bare amorphous InGaZnO4, surface Zn atom (bonded to 3 O, and to Cl of the adsorbate; 1.7 Å below the adsorbate-free surface's top heavy atom) beside intact adsorbed InCl3, coverage 0.86 per nm²; HSE06 ΔSCF on r2SCAN+rVV10 geometries (remark: its lab check passed, but had no case like this; one small patch, and a learned potential made the glass); core-level Zn 2p3/2 binding-energy shift (relative to the substrate's own line): 0.49 eV